{"formula": "non-crystalline As2Se3", "case": "one CH4 molecule, TS geometry at one supercell's bottleneck, centred 2.43 Å from the nearest atom of the empty host, with a closest H–Se contact of 2.44 Å", "xc": "r2SCAN+rVV10", "remark": "a learned potential made the glass; a lower path may be missing", "harmonic wavenumber of the guest with the glass held still (highest mode) [cm-1]": 3150, "harmonic wavenumber of the guest with the glass held still (2nd highest mode) [cm-1]": 3120, "harmonic wavenumber of the guest with the glass held still (3rd highest mode) [cm-1]": 3110, "harmonic wavenumber of the guest with the glass held still (4th highest mode) [cm-1]": 2990, "harmonic wavenumber of the guest with the glass held still (5th highest mode) [cm-1]": 1520, "harmonic wavenumber of the guest with the glass held still (6th highest mode) [cm-1]": 1510}
{"formula": "amorphous GeSe2", "case": "one H2O molecule, at one cell's lowest site, centred 2.52 Å from the nearest atom of the undisturbed glass, closest contact O to Ge 1.98 Å, at rest", "xc": "r2SCAN+rVV10", "remark": "a learned potential made the glass; bonds of the glass change", "harmonic wavenumber of the guest with the glass held still (7th highest mode) [cm-1]": 390, "harmonic wavenumber of the guest with the glass held still (8th highest mode) [cm-1]": 270, "harmonic wavenumber of the guest with the glass held still (9th highest mode) [cm-1]": 180}
{"formula": "amorphous Al3O3N", "case": "one N2 molecule, at one cell's bottleneck, in a ring of 6 Al and 6 O atoms, centred 0.77 Å from the nearest atom of the undisturbed glass, closest contact N to Al 1.92 Å, at the transition state", "xc": "r2SCAN+rVV10", "remark": "a learned potential made the glass; bonds of the glass change; for the intact gas, which may also react with the glass; a lower path may be missing", "harmonic wavenumber of the guest with the glass held still (highest mode) [cm-1]": 2290, "harmonic wavenumber of the guest with the glass held still (2nd highest mode) [cm-1]": 520, "harmonic wavenumber of the guest with the glass held still (3rd highest mode) [cm-1]": 300, "harmonic wavenumber of the guest with the glass held still (4th highest mode) [cm-1]": 270, "harmonic wavenumber of the guest with the glass held still (5th highest mode) [cm-1]": 220}
{"formula": "non-crystalline Na2Si2O5", "case": "one He atom, at one cell's bottleneck, in a ring of 1 Na, 5 Si and 6 O atoms, centred 1.51 Å from the nearest atom of the undisturbed glass, closest contact He to Na 2.01 Å, at the transition state", "xc": "r2SCAN+rVV10", "remark": "a learned potential made the glass; the top is approximate, as no saddle converged", "harmonic wavenumber of the guest with the glass held still (highest mode) [cm-1]": 560, "harmonic wavenumber of the guest with the glass held still (2nd highest mode) [cm-1]": 390}
{"formula": "amorphous HfAl2O5", "case": "one N2 molecule, at one cell's lowest site, centred 2.13 Å from the nearest atom of the undisturbed glass, closest contact N to Al 2.20 Å, at rest", "xc": "r2SCAN+rVV10", "remark": "a learned potential made the glass; bonds of the glass change; for the intact gas, which may also react with the glass", "harmonic wavenumber of the guest with the glass held still (highest mode) [cm-1]": 2520, "harmonic wavenumber of the guest with the glass held still (2nd highest mode) [cm-1]": 390, "harmonic wavenumber of the guest with the glass held still (3rd highest mode) [cm-1]": 370, "harmonic wavenumber of the guest with the glass held still (4th highest mode) [cm-1]": 330, "harmonic wavenumber of the guest with the glass held still (5th highest mode) [cm-1]": 260, "harmonic wavenumber of the guest with the glass held still (6th highest mode) [cm-1]": 160}
{"formula": "non-crystalline ZrSiO4", "case": "one Ar atom, at one cell's bottleneck, in a ring of 1 Zr, 6 Si and 7 O atoms, centred 1.68 Å from the nearest atom of the undisturbed glass, closest contact Ar to O 2.60 Å, at the transition state", "xc": "r2SCAN+rVV10", "remark": "a learned potential made the glass", "harmonic wavenumber of the guest with the glass held still (highest mode) [cm-1]": 300, "harmonic wavenumber of the guest with the glass held still (2nd highest mode) [cm-1]": 220}
{"formula": "non-crystalline Nb2O5", "case": "one triplet O2 molecule, most favorable site in one cell, center to nearest glass atom 2.68 Å before insertion, shortest contact after insertion 2.68 Å for O–O, no thermal motion", "xc": "r2SCAN+rVV10", "remark": "a learned potential made the glass; the search can miss sites where the gas takes an electron or reacts", "harmonic wavenumber of the guest with the glass held still (highest mode) [cm-1]": 1610, "harmonic wavenumber of the guest with the glass held still (2nd highest mode) [cm-1]": 200, "harmonic wavenumber of the guest with the glass held still (3rd highest mode) [cm-1]": 160, "harmonic wavenumber of the guest with the glass held still (4th highest mode) [cm-1]": 130, "harmonic wavenumber of the guest with the glass held still (5th highest mode) [cm-1]": 110, "harmonic wavenumber of the guest with the glass held still (6th highest mode) [cm-1]": 100}
{"formula": "non-crystalline Sc2O3", "case": "one Ne atom, TS geometry at one supercell's bottleneck, centred 2.14 Å from the nearest atom of the empty host, with a closest Ne–Sc contact of 2.31 Å", "xc": "r2SCAN+rVV10", "remark": "a learned potential made the glass; bonds of the glass change; the gas only turns or shifts at the saddle", "harmonic wavenumber of the guest with the glass held still (highest mode) [cm-1]": 330, "harmonic wavenumber of the guest with the glass held still (2nd highest mode) [cm-1]": 240}
{"formula": "non-crystalline GeS2", "case": "one NH3 molecule, TS geometry at one supercell's bottleneck, centred 2.67 Å from the nearest atom of the empty host, with a closest H–S contact of 2.60 Å", "xc": "r2SCAN+rVV10", "remark": "a learned potential made the glass; one of the path's saddles is unconfirmed, so the barrier may be too low; a lower path may be missing", "harmonic wavenumber of the guest with the glass held still (7th highest mode) [cm-1]": 260, "harmonic wavenumber of the guest with the glass held still (8th highest mode) [cm-1]": 230, "harmonic wavenumber of the guest with the glass held still (9th highest mode) [cm-1]": 190, "harmonic wavenumber of the guest with the glass held still (10th highest mode) [cm-1]": 160, "harmonic wavenumber of the guest with the glass held still (11th highest mode) [cm-1]": 100}
{"formula": "non-crystalline In2O3", "case": "one He atom, at one cell's bottleneck, in a ring of 3 In and 3 O atoms, centred 1.84 Å from the nearest atom of the undisturbed glass, closest contact He to O 1.99 Å, at the transition state", "xc": "r2SCAN+rVV10", "remark": "a learned potential made the glass; bonds of the glass change", "harmonic wavenumber of the guest with the glass held still (highest mode) [cm-1]": 810, "harmonic wavenumber of the guest with the glass held still (2nd highest mode) [cm-1]": 780}
{"formula": "non-crystalline TiSi2O6", "case": "one HCl molecule, most favorable site in one cell, center to nearest glass atom 2.75 Å before insertion, shortest contact after insertion 1.65 Å for H–O, no thermal motion", "xc": "r2SCAN+rVV10", "remark": "a learned potential made the glass; bonds of the glass change; for the intact gas, which may also react with the glass", "harmonic wavenumber of the guest with the glass held still (highest mode) [cm-1]": 2240, "harmonic wavenumber of the guest with the glass held still (2nd highest mode) [cm-1]": 670, "harmonic wavenumber of the guest with the glass held still (3rd highest mode) [cm-1]": 650, "harmonic wavenumber of the guest with the glass held still (4th highest mode) [cm-1]": 150, "harmonic wavenumber of the guest with the glass held still (5th highest mode) [cm-1]": 110, "harmonic wavenumber of the guest with the glass held still (6th highest mode) [cm-1]": 80}
{"formula": "non-crystalline MgSiO3", "case": "one triplet O2 molecule, at one cell's bottleneck, in a ring of 3 Mg, 2 Si and 5 O atoms, centred 1.54 Å from the nearest atom of the undisturbed glass, closest contact O to Mg 1.97 Å, at the transition state", "xc": "r2SCAN+rVV10", "remark": "a learned potential made the glass; bonds of the glass change; the search can miss sites where the gas takes an electron or reacts; the gas is partly an ion, which semilocal DFT favours; a lower path may be missing", "harmonic wavenumber of the guest with the glass held still (highest mode) [cm-1]": 1350, "harmonic wavenumber of the guest with the glass held still (2nd highest mode) [cm-1]": 480, "harmonic wavenumber of the guest with the glass held still (3rd highest mode) [cm-1]": 430, "harmonic wavenumber of the guest with the glass held still (4th highest mode) [cm-1]": 270, "harmonic wavenumber of the guest with the glass held still (5th highest mode) [cm-1]": 240}
{"formula": "non-crystalline LaAlO3", "case": "one H2O molecule, most favorable site in one cell, center to nearest glass atom 2.41 Å before insertion, shortest contact after insertion 1.53 Å for H–O, no thermal motion", "xc": "r2SCAN+rVV10", "remark": "a learned potential made the glass; for the intact gas, which may also react with the glass", "harmonic wavenumber of the guest with the glass held still (highest mode) [cm-1]": 3140, "harmonic wavenumber of the guest with the glass held still (2nd highest mode) [cm-1]": 2680, "harmonic wavenumber of the guest with the glass held still (3rd highest mode) [cm-1]": 1470, "harmonic wavenumber of the guest with the glass held still (4th highest mode) [cm-1]": 1140, "harmonic wavenumber of the guest with the glass held still (5th highest mode) [cm-1]": 880, "harmonic wavenumber of the guest with the glass held still (6th highest mode) [cm-1]": 810}
{"formula": "non-crystalline Y2O3", "case": "one H2 molecule, at one cell's bottleneck, in a ring of 3 Y and 3 O atoms, centred 1.68 Å from the nearest atom of the undisturbed glass, closest contact H to O 1.62 Å, at the transition state", "xc": "r2SCAN+rVV10", "remark": "a learned potential made the glass; bonds of the glass change; for the intact gas, which may also react with the glass; counted from a lower form of the glass; a lower path may be missing", "harmonic wavenumber of the guest with the glass held still (highest mode) [cm-1]": 3670, "harmonic wavenumber of the guest with the glass held still (2nd highest mode) [cm-1]": 1490, "harmonic wavenumber of the guest with the glass held still (3rd highest mode) [cm-1]": 1230, "harmonic wavenumber of the guest with the glass held still (4th highest mode) [cm-1]": 790, "harmonic wavenumber of the guest with the glass held still (5th highest mode) [cm-1]": 670}
{"formula": "non-crystalline SiOₓ of composition x = 1.5 (Si44O66 cell)", "case": "one He atom, at one cell's bottleneck, in a ring of 10 Si and 9 O atoms, centred 2.55 Å from the nearest atom of the undisturbed glass, closest contact He to O 2.58 Å, at the transition state", "xc": "r2SCAN+rVV10", "remark": "the glass is a bond-switching model", "harmonic wavenumber of the guest with the glass held still (highest mode) [cm-1]": 230, "harmonic wavenumber of the guest with the glass held still (2nd highest mode) [cm-1]": 200}
{"formula": "non-crystalline MgAl2O4", "case": "one N2 molecule, at one cell's bottleneck, in a ring of 4 Al, 1 Mg and 5 O atoms, centred 1.09 Å from the nearest atom of the undisturbed glass, closest contact N to Mg 2.26 Å, at the transition state", "xc": "r2SCAN+rVV10", "remark": "a learned potential made the glass; bonds of the glass change; a lower path may be missing", "harmonic wavenumber of the guest with the glass held still (highest mode) [cm-1]": 2310, "harmonic wavenumber of the guest with the glass held still (2nd highest mode) [cm-1]": 390, "harmonic wavenumber of the guest with the glass held still (3rd highest mode) [cm-1]": 330, "harmonic wavenumber of the guest with the glass held still (4th highest mode) [cm-1]": 310, "harmonic wavenumber of the guest with the glass held still (5th highest mode) [cm-1]": 240}